When rubidium magnesium phosphate (RbMgPO₄) [Pna2₁, #33] is calculated with r2SCAN shifted to the HSE06 gap, the photon energy hν at the 1 per micron onset of direct absorption is 7.77 eV, the calculated absorption edge offset above E_g is 1.48 eV, the photon energy hν at the 10 per micron onset of direct absorption is 8.30 eV, the 589 nm absorption coefficient due to k-conserving transitions is 0.00 per μm and the theoretical maximum power conversion efficiency of a 0.5 μm thick solar cell from direct absorption is 0.0 %.